First-principles data

r2SCAN run on CsSSnTe2 (P-1, triclinic) finished: unit-cell parameter a = 7.336 Å, lattice constant b = 8.146 Å, length of lattice vector c = 8.339 Å
r2SCAN run on AgAuCuPd (P4mm, tetragonal) finished: unit-cell parameter a = 2.911 Å, length of lattice vector c = 7.224 Å
r2SCAN run on Pt4Ni (I4/m) finished: unit-cell parameter a = 6.120 Å, length of lattice vector c = 3.884 Å, mass per unit volume = 19.16 g cm⁻³, average nearest-neighbor distance = 2.708 Å, minimum nearest-neighbour distance = 2.704 Å
r2SCAN run on CoInMn2 (F-43m, cubic), zinc incorporated on the cobalt sublattice (Zn_Co), sublattice concentration 1/8 (remark: doubtful) finished: unit-cell parameter a = 6.231 Å, average distance from the dopant site to its 8 nearest neighbors = 2.742 Å, relative variation of the volume per atom = 1.106 %
HSE06 run on Ag2BeI4 (I-42m, tetragonal) finished: unit-cell parameter a = 6.602 Å, length of lattice vector c = 11.67 Å, mass per unit volume = 4.782 g cm⁻³, average nearest-neighbor distance = 2.544 Å, minimum nearest-neighbour distance = 2.417 Å
r2SCAN run on double perovskite Ba2CoO6Re, niobium incorporated on the rhenium sublattice (Nb_Re), sublattice concentration 1/4 (remark: not the ground state) finished: unit-cell parameter a = 8.083 Å, average distance from the dopant site to its 6 nearest neighbors = 2.001 Å, relative variation of the volume per atom = 0.408 %
HSE06 run on C5Si4Ti (I-4, tetragonal) finished: unit-cell parameter a = 6.984 Å, length of lattice vector c = 4.436 Å
r²SCAN+D3(BJ) run on SSeTi (Cmc2_1, orthorhombic) finished: unit-cell parameter a = 3.468 Å, lattice constant b = 5.996 Å, length of lattice vector c = 11.97 Å, mass per unit volume = 4.242 g cm⁻³, average nearest-neighbor distance = 2.454 Å, average distance from Ti to its 6 nearest neighbors = 2.481 Å
r2SCAN run on CaRuFeP2 (I-4m2) finished: unit-cell parameter a = 3.929 Å, length of lattice vector c = 9.907 Å
r2SCAN run on CoNi2PtSi5 (P3m1, trigonal), arsenic incorporated on the silicon sublattice (As_Si) (site 5 of 5), sublattice concentration 1/20 finished: unit-cell parameter a = 3.740 Å, length of lattice vector c = 9.980 Å, average distance from the dopant site to its 4 nearest neighbors = 2.335 Å, relative variation of the volume per atom = 1.042 %
r2SCAN run on Sr2MnPt3Si4 (C222), Cu substituting for Pt (4-fold site), 1 in 9 finished: unit-cell parameter a = 6.036 Å, lattice constant b = 6.037 Å, length of lattice vector c = 10.12 Å, average distance from the dopant site to its 4 nearest neighbors = 2.512 Å, relative variation of the volume per atom = -0.041 %
r2SCAN run on PdPtSi (Pnma, orthorhombic) finished: unit-cell parameter a = 6.435 Å, lattice constant b = 3.743 Å, length of lattice vector c = 7.226 Å
r²SCAN+D3(BJ) run on 8H polytype of cadmium(II) iodide (P3m1, trigonal), selenium incorporated on the iodine sublattice (Se_I) (site 2 of 8), sublattice concentration 1/24 finished: unit-cell parameter a = 4.258 Å, length of lattice vector c = 27.51 Å, average distance from the dopant site to its 3 nearest neighbors = 2.728 Å, relative variation of the volume per atom = -0.568 %
r2SCAN run on Mg5SrY4 (P4/mmm, tetragonal), lutetium incorporated on the yttrium sublattice (Lu_Y) (next to 8 Mg and 6 Y), sublattice concentration 1/16 finished: unit-cell parameter a = 3.864 Å, length of lattice vector c = 19.59 Å, average distance from the dopant site to its 14 nearest neighbors = 3.507 Å, relative variation of the volume per atom = -0.396 %
r²SCAN+D3(BJ) run on 1T-titanium diselenide finished: unit-cell parameter a = 3.537 Å, length of lattice vector c = 6.047 Å; vs experimental value: a = 3.534 Å
r2SCAN run on Al3NbRu6Ti2 (C2/m, monoclinic) finished: unit-cell parameter a = 7.452 Å, lattice constant b = 12.91 Å, length of lattice vector c = 4.305 Å